{"compound": "β-ZnP2", "system": "Bi_P center (site 1 of 4), 1 out of 32", "method": "r²SCAN+rVV10", "remark": "doubtful: the cell isn't fully relaxed", "substitution energy [eV]": 1.93}
{"compound": "Fe2Si", "space_group": "P-3m1", "system": "vanadium-on-iron substitution (next to 2 Fe and 6 Si), 1 out of 24", "method": "SevenNet-l3i5 (machine-learned potential)", "substitution energy [eV]": 0.15}
{"compound": "CuAl7", "space_group": "P4/mmm", "system": "Mn_Cu center, 1 out of 8", "method": "r²SCAN+rVV10", "substitution energy [eV]": -0.51}
{"compound": "Si4CGe3", "space_group": "P3m1", "system": "Sn_C center, 1 out of 4", "method": "optPBE-vdW", "remark": "doubtful: it includes the strain energy of another functional's geometry", "substitution energy [eV]": -2.63}
{"compound": "AgSnBi", "space_group": "F-43m", "system": "Ca_Ag center, 1 out of 8", "method": "PET-OMat-S (machine-learned potential)", "substitution energy [eV]": -0.66}
{"compound": "Mg7Sb", "space_group": "P-6m2", "system": "In_Mg center (site 2 of 3), 1 out of 42", "method": "mBEEF", "remark": "doubtful: it includes the strain energy of another functional's geometry", "substitution energy [eV]": -0.28}
{"compound": "wolframite-type ZnMoO4", "system": "Au_Mo center, 1 out of 4", "method": "r2SCAN", "substitution energy [eV]": 10.63}
{"compound": "D022 NbAl3", "space_group": "I4/mmm", "system": "Bi substituting for Nb, 1 in 9", "method": "r2SCAN", "substitution energy [eV]": 6.19}
{"compound": "KNaTa2O6", "space_group": "Fm-3m", "system": "Pb_Na center, 1 out of 4", "method": "optB88-vdW", "remark": "doubtful: it includes the strain energy of another functional's geometry", "substitution energy [eV]": 2.08}
{"compound": "Cd2HgSe3", "space_group": "Imm2", "system": "Li substituting for Hg, 1 in 5", "method": "PBEsol+D3", "remark": "doubtful: it includes the strain energy of another functional's geometry", "substitution energy [eV]": -1.03}
{"compound": "TiTa2NbCo8", "space_group": "Cm", "system": "Hf_Ta center (next to 12 Co, 3 Ta and 1 Ti), 1 out of 6", "method": "r2SCAN", "substitution energy [eV]": -0.39}
{"compound": "Sr2Ru2As2N", "space_group": "C2/m", "system": "P substituting for As, 1 in 8", "method": "PBEsol", "substitution energy [eV]": -0.44}
{"compound": "GaAl4NAs4", "space_group": "Cm", "system": "Te_As center (site 1 of 4), 1 out of 20", "method": "LDA", "remark": "doubtful: it includes the strain energy of another functional's geometry", "substitution energy [eV]": 0.68}
{"compound": "BaNb2O6", "space_group": "Pbam", "system": "Ir substituting for Nb, 1 in 8", "method": "r²SCAN+D3(BJ)-ATM", "substitution energy [eV]": 8.50}
{"compound": "Y2Cu4GaAl3", "space_group": "P-4m2", "system": "Ge_Ga center, 1 out of 4", "method": "PBEsol", "substitution energy [eV]": -0.15}
{"compound": "cinnabar-type CdTe", "space_group": "P3121", "system": "Hg substituting for Cd, 1 in 12", "method": "r2SCAN", "substitution energy [eV]": 0.74}
{"compound": "Pt2SSe2Te", "space_group": "Pm", "system": "P_Te center (site 2 of 2), 1 out of 4", "method": "r²SCAN+D3(BJ)", "substitution energy [eV]": 0.25}
{"compound": "ThIrAl", "space_group": "P31m", "system": "Ru_Ir center (next to 3 Al and 6 Th), 1 out of 9", "method": "MACE-MPA-0 (machine-learned potential)", "substitution energy [eV]": 0.85}
{"compound": "YB6", "space_group": "Pm-3m", "system": "Pb_Y center, 1 out of 8", "method": "r2SCAN", "substitution energy [eV]": 4.31}
{"compound": "TaCr2", "space_group": "Fd-3m", "system": "Bi_Ta center, 1 out of 8", "method": "r2SCAN", "substitution energy [eV]": 2.52}
{"compound": "ZrRhSn", "space_group": "P-62c", "system": "Bi_Sn center, 1 out of 12", "method": "HSE06", "substitution energy [eV]": 0.81}
{"compound": "In3Al3P4As2", "space_group": "P3m1", "system": "N_P center (site 4 of 4), 1 out of 12", "method": "PET-OMat-S (machine-learned potential)", "substitution energy [eV]": 0.38}
{"compound": "V3B2", "space_group": "P4/mbm", "system": "Te_B center, 1 out of 12", "method": "OFR2", "remark": "doubtful: it includes the strain energy of another functional's geometry", "substitution energy [eV]": 5.58}
{"compound": "beta-Li3TaO4", "system": "Nb_Ta center, 1 out of 4", "method": "HSE06", "remark": "doubtful: it includes the strain energy of another functional's geometry", "substitution energy [eV]": 0.49}
{"compound": "α-NiMoO4", "space_group": "C2/m", "system": "Ta substituting for Mo (site 1 of 2), 1 in 4", "method": "SCAN+rVV10", "remark": "doubtful: it includes the strain energy of another functional's geometry", "substitution energy [eV]": -1.20}
{"compound": "IrNiSi4", "space_group": "R-3m", "system": "Zn_Si center (4-fold site), 1 out of 16", "method": "LDA", "remark": "doubtful: it includes the strain energy of another functional's geometry", "substitution energy [eV]": 0.60}
{"compound": "Zr5Pb3Sb", "space_group": "P63/mcm", "system": "In substituting for Pb, 1 in 12", "method": "HSE06", "substitution energy [eV]": 0.10}
{"compound": "Ba5Al5Sn", "space_group": "P-6m2", "system": "Hg substituting for Al (4-fold site), 1 in 20", "method": "MACE-MPA-0 (machine-learned potential)", "substitution energy [eV]": -0.08}
{"compound": "Mg3Pt3Zn2", "space_group": "P6_3/mcm", "system": "Hg_Zn center, 1 out of 8", "method": "PET-OMAD-S (machine-learned potential)", "substitution energy [eV]": 0.79}
{"compound": "chalcopyrite ZnGeP2", "system": "Co_Zn center, 1 out of 8", "method": "r2SCAN", "substitution energy [eV]": 0.72}
{"compound": "chalcopyrite CdGeP2", "system": "Se_P center, 1 out of 16", "method": "HSE06", "remark": "doubtful: it includes the strain energy of another functional's geometry", "substitution energy [eV]": 0.54}
{"compound": "Cd2Zn4S5Se", "space_group": "Pm", "system": "Al_Cd center (next to 3 S and 1 Se), 1 out of 4", "method": "PET-OMat-S (machine-learned potential)", "substitution energy [eV]": -0.03}